Computed values

Task: estimate the AM05 result for orthorhombic BaGeZr<sub>2</sub>O<sub>6</sub> in Pmm2, #25.
Answer: electron effective mass m* 1.07 m_0

Task: estimate the DFT-PBE result for monoclinic ZnCd<sub>5</sub>Se<sub>6</sub> in C2/m, #12.
Answer: average volume per atom 24 Å³/atom

Task: estimate the DFT-PBEsol result for tetragonal WCuBa<sub>2</sub>O<sub>6</sub> in P4/mmm, #123 (ordering with P4/mmm symmetry, 33% of pairs unlike).
Answer: calculated density 7.427 g/cm3 and avg. NN distance r<sub>NN</sub> 2.084 Å

Q: What does PET-MAD-S 1.6 (machine-learned potential) give for La2Pd3IrPb4 in P4mm?
A: The frequency of the lowest Γ-point optical mode (negative values denote imaginary frequencies) is -45.69 1/cm.